Computed values

[r2SCAN+rVV10 with HSE06 band edges] In2Se3-up on GaS: conduction band step from GaS to In2Se3-up = -1.83 eV
[r2SCAN+rVV10 with HSE06 band edges] Fe4N(110) on top of rhombohedral LaAlO3(11-20), coincidence cell 3 (remark: this method failed a lab check: a barrier's change between two metals on one substrate): barrier height ΦBn = 1.42 eV, barrier height ΦBp = 3.83 eV